Crystal, Symmetry, Case, Theory, Remark, Result
wurtzite ZnO, P63mc, "Na on Zn's site next to a vacancy of O, charge 0, spin 1/2, about Cs symmetry, nucleus: Zn with 3 O at 1.93 Å, 3.36 Å from the atom with the most spin", r2SCAN on HSE06 geometries, this charge is never the stable one, ⁶⁷Zn quadrupolar coupling constant CQ 46.2 MHz; spin-up minus spin-down electron count in the atom's Voronoi cell 0.147 electrons
"slab model of the orthorhombic Pbcn HfO2 (010) surface (free-standing, 6 cation layers)", -, "top and bottom surfaces each with 2 H2O added per 25 Å², Miller indices of the 4.9 × 5.7 × 5.2 Å cell", one-shot HSE06 on r2SCAN+rVV10 orbitals and geometries, the same calculation in r2SCAN+rVV10 missed its lab check; it may have no barrier to the lower form; only metastable, "specific surface energy (mean of both faces, relative to the crystal and free H2O at 0 K) -0.03 J/m^2; adsorption energy per H2O relative to the bare film (negative if favorable) -1.149 eV"
gas-phase protonolysis TS for SiH3OCH3 + H2 → SiH4 + CH3OH, -, via the spin-singlet route, ωB97X-D3(BJ), -, imaginary-mode wavenumber (magnitude) 1228 cm^-1; additional inter-reactant Si–H bond distance 1.94 Å; order of the additional silicon-hydrogen bond between the two reacting species from Mayer analysis 0.16; Hirshfeld fragment charge (first reactant) 0.00 e
oxidative addition Ru(CH2CHCH2)2(g) + CH4(g) → RuH(CH2CHCH2)2(CH3)(g), -, -, r2SCAN-D4//ωB97X-D3(BJ), "the same calculation in ωB97M-V missed its lab check on transition metals' reaction enthalpies; a species has a lower, rearranged form", enthalpy of reaction at 298 K -15.1 kJ/mol
Si, "Fd-3m, no. 227", "interstitial Ag at the 90° Shockley partial, Burgers vector 1/6⟨112⟩, line along ⟨110⟩, glide plane (111), core structure: glide set, with the double-period reconstruction, one defect per 15.4 Å of line", r²SCAN, this method missed its lab check, "defect–dislocation binding energy at EF = EV + 0.07 eV, positive for attraction 1.01 eV; defect–dislocation binding energy at EF = EV + 0.59 eV, positive for attraction 1.01 eV"
a bilayer of GaSe-type GaInS2 (S-In-Ga-S from the bottom) on ZrS2 midway between AbC AbbA and AbC BccB stacking, -, "sites lettered from the bottom, anions in capitals, strained to a common lattice", HSE06-D3(BJ) on r2SCAN+rVV10 geometries, "not checked against measurements; sensitive to the layer spacing, which this method didn't relax", energy relative to AbC AbbA stacking 28.42 meV per unit cell
hexagonal 4H-SiC(0001) with one OH per top-layer Si, -, "ordered monolayer of the silanetriol C11H26O4Si (O-H* + R-Si(OH)3 → O-Si(OH)2R* + H2O, R = 11-hydroxyundecyl), 3.49 molecules/nm², 2 per cell", optB88-vdW on rev-vdW-DF2 geometries, not checked against measurements; on the hexagonally stacked one of this polytype's two terraces; the silanes aren't cross-linked, "ΔE_rxn per molecule (vs uncoated surface + gas, negative if favourable) -1.79 eV"
wurtzite GaN, -, "Li on the Ga site next to S on the N site, net charge 0, electron spin 1/2, roughly Cs local symmetry", HSE06, -, spin population summed over all Ga atoms -0.01 electrons; spin population summed over all Li atoms 0.03 electrons; spin population summed over all N atoms 0.95 electrons; spin population summed over all S atoms 0.03 electrons
K_Ta substitutional defect in amorphous TaB2, -, averaged over the different sites, r²SCAN, a learned potential made the glass, Bader partial charge of potassium 0.54 e; K Bader volume 12.1 Å3; K magnetic moment 0 Bohr magnetons; dNN of K 2.43 Å
Ru(0001) (clean), -, "band of the C-O stretch of CO bonded to W (the higher in wavenumber of 2 such; one mode per cell) at the reacting site after the step W(CO)5* → W(CO)4* + CO* (earlier: W(CO)6 dissociates at its bond to CO), cell area 1.0 nm²", PBEsol, such values missed their lab check in r2SCAN+rVV10; the product may have lower forms, ν̃_harm 2059 cm^-1
Mo(110) (clean surface), -, "C atom (bonded to 3 H and N; one of 4 alike) of intact adsorbed Hf(NEtMe)4, at a coverage of 0.65/nm²", r2SCAN ΔSCF on r2SCAN+rVV10 geometries, "its lab check passed, but had no case like this", BE(C 1s) relative to the Fermi edge with single-line experimental calibration 285.60 eV
amorphous oxide of In and Ga in the atomic ratio 1:2, -, "Ga atom (bonded to 5 O at 1.82 to 2.29 Å), pristine structure from quench run 3", LAK on r2SCAN geometries, "such values missed their lab check; a learned potential made the glass; the sign means little, as η is near 1", ⁷¹Ga NMR quadrupolar coupling parameter C_Q -23.6 MHz
Ge(001)-(2×1) with no spectator adsorbates around the reaction site, -, "reaction SH* → S* + H* (decomposition of an adsorbed fragment; the group's H moves to a surface Ge atom that is two bonds from its site, and its S atom bonds to a surface Ge atom that is bonded to its site) at the two atoms of one dimer (Ge-SH and Ge-H), 2.56 nm² surface cell", r2SCAN+rVV10, -, length of the newly formed H-Ge bond in the product 1.54 Å; length of the newly formed S-Ge bond in the product 2.31 Å
amorphous InGaZnO4 slab bearing 6.9 OH per square nanometer of surface, -, "band of the O-H stretch of weakly hydrogen-bonded OH bonded to Ga (one mode per cell) at the reacting site before the step O-H* + O-AlMe2* → (O)2AlMe* + CH4 (earlier: AlMe3 monomer binds at O-H and loses Me as CH4), cell area 1.2 nm²", r2SCAN+rVV10, "such values missed their lab check in r2SCAN+rVV10; one small patch, and a learned potential made the glass; noisy force constants", ν̃_harm 3763 cm^-1; ω_harm (D in place of H) 2739 cm^-1
reaction 2 Ru(Me-amd)2(CO)2(g) + 3 SiH3CH3(g) → Ru2Si3(s) + 4 CH3NCCH2(g) + 3/2 C2H2(g) + 4 HCN(g) + 4 CO(g) + 27/2 H2(g), -, "Me-amd: N,N'-dimethylacetamidinate", r2SCAN+rVV10//rev-vdW-DF2, "this method missed its lab check, putting depositions too far uphill", reaction energy without zero-point or thermal corrections 22.46 eV; reaction free energy at 200 °C with each gas at 1 bar 5.20 eV; reaction free energy at 300 °C with each gas at 1 bar 2.22 eV; reaction free energy at 400 °C with each gas at 1 bar -0.78 eV
zinc-blende GaP, -, "Ir on the Ga site, total magnetic moment 3 μB for q = -1 and 2 μB for q = -2", DD-r2SCAN + one-dimensional multiphonon theory with HSE06 coupling, "the spin is unsure; from an extrapolated curve; such values missed their lab check badly, and real capture can be far faster", σn(T = 300 K) for direct multiphonon capture of an electron at a defect of charge -1 9.2e-18 cm²